Calculated properties

Task: estimate the DFT (PBEsol) result for Na₂Ba₂H₃F₃ in P4̄m2 (under an applied pressure of 3 GPa).
Answer: unit-cell edge length a 4.116 Å, c lattice constant 8.226 Å, mass density 4.536 g/cm³, avg. NN distance r_NN 2.200 Å, shortest F–neighbor distance in the first coordination shell 2.065 Å and longest F–X distance (X = first-shell neighbor) 2.107 Å